We ran r2SCAN-D4/SMD//B3LYP-D4 on the aqueous cleavage of the Si-H bond of SiH(SiH3)2-H (a cluster model of silicon) by OH⁻ with N(CH3)4⁺ (3 further explicit waters, etchant at 1 mol/L, its parts already together, an alternative to the lowest path found, associative path) (remark: this method missed its lab check) and found that its Gibbs energy barrier at 25 °C (largest rise from the reactants or any minimum reached first) is 77.6 kJ/mol.
When an Al atom (bonded to 4 O at 1.75 to 1.83 Å; 4.9 Å into the amorphous Al2O3 from the interface) in a stack of a-Al2O3 on (-201)-oriented β-Ga2O3 is calculated with HSE06 ΔSCF (remark: atoms' shifts narrowly missed their lab check; one small model of the interface; the glass has partly ordered; the frozen core made Al's shifts 12% off in test molecules), the core-level Al 2p binding-energy shift (relative to the mean line inside the amorphous Al2O3) is -0.11 eV.
When a B atom (bonded to 3 Cl, and to O of the surface) of intact adsorbed BCl3 on bare (-111) surface of monoclinic HfO2 (coverage 0.76 per nm²) is calculated with PBEsol ΔSCF on r2SCAN+rVV10 geometries (remark: not checked against measurements), the core-level B 1s binding-energy shift (relative to B bonded to 3 Cl in gaseous BCl3) is -2.09 eV.
When an O vacancy (charge 0; 2.7 Å into the amorphous Si4O5N2 from the interface; nearest its centre are Si at 1.3 Å, Si at 1.4 Å and O at 2.4 Å) in a stack of (001)Si/Si4O5N2 structure is calculated with PBEsol on HSE06 geometries (remark: atoms' shifts narrowly missed their lab check; one small model of the interface), the initial-state Si 2p binding-energy shift caused by the defect (one atom 1.3 Å from the defect's centre) is -0.05 eV, the initial-state Si 2p binding-energy shift caused by the defect (one atom 1.4 Å from the defect's centre) is 0.06 eV, the initial-state O 1s binding-energy shift caused by the defect (one atom 2.4 Å from the defect's centre) is 0.17 eV, the initial-state O 1s binding-energy shift caused by the defect (mean over 2 atoms 2.5 Å from the defect's centre) is 0.01 eV, the initial-state O 1s binding-energy shift caused by the defect (one atom 2.6 Å from the defect's centre) is -0.03 eV and the initial-state N 1s binding-energy shift caused by the defect (one atom 2.6 Å from the defect's centre) is 0.21 eV.
We ran HSE06 on Cl_As in cubic gallium(III) arsenide (charge +1, spin 1/2, about C3v symmetry, nucleus: As with 4 Ga at 2.45 Å, 6.16 Å from the atom with the most spin, mean of 3 alike) (remark: this charge is never the stable one) and found that its quadrupole coupling eQVzz/h of ⁷⁵As is 3.47 MHz, its field-gradient asymmetry η is 0.77, its net spin on the atom (in its Voronoi cell) is 0.021 electrons, its net s spin on the atom (in its PAW sphere) is 0.004 electrons and its net p spin on the atom (in its PAW sphere) is 0.008 electrons.
We ran transition-state theory on optB88-vdW//r2SCAN+rVV10 on the reaction O-H* + Ru(PhEt)(Et-chd) → O-Ru(PhEt)(Et-chd·H)* (Ru(PhEt)(Et-chd) = (1-ethyl-1,4-cyclohexadiene)(ethylbenzene)ruthenium) at a full inhibitor layer of (dimethylamino)trimethylsilane (bound by SiMe3(NMe2) + H* → SiC3H9* + C2H7N; 2.8 per nm²), less one molecule per cell, on amorphous SiO2 with 4.1 OH/nm² (1.45 nm² cell, gas at 10 Pa) (remark: not checked against measurements; an unconfirmed saddle; one patch of a glass that a learned potential made; the product can fall back, so it assumes a further step that takes 1 s; the slab has a lower form; with estimated vibrations) and found that its log10 of the net rate per site in s⁻¹, ignoring competing reactions (150 °C) is -12.1, its log10 of the net rate per site in s⁻¹, ignoring competing reactions (250 °C) is -13.0 and its log10 of the net rate per site in s⁻¹, ignoring competing reactions (350 °C) is -13.5.
We ran ωB97M-V/SMD//B3LYP-D4 on the aqueous cleavage of the B-O bond of [B(OH)F2-OSiH3]⁻ (a cluster model of borosilicate glass) by acid hydrolysis with H3O⁺ (3 further explicit waters, etchant at 1 mol/L, dissociative path) (remark: this method missed its lab check) and found that its Gibbs energy of the reactant complex relative to the separated reactants (25 °C) is 4.5 kJ/mol, its Gibbs energy of the first transition state relative to the separated reactants (B-O breaks, 25 °C) is 52.9 kJ/mol, its Gibbs energy of the intermediate relative to the separated reactants (with the bond broken and nothing in its place, 25 °C) is 47.7 kJ/mol and its Gibbs energy of the product complex relative to the separated reactants (25 °C) is 15.3 kJ/mol.
When the reaction Al(iPr-amd)Cl2* → AlCl2* + iPr-amd* on Al/Ni-terminated NiAl(110) (iPr-amd: N,N'-diisopropylacetamidinate) is calculated with RPBE//rev-vdW-DF2 (remark: the reactant is unbound in this method, so this means little), the activation barrier from the adsorbed reactant is 0.63 eV.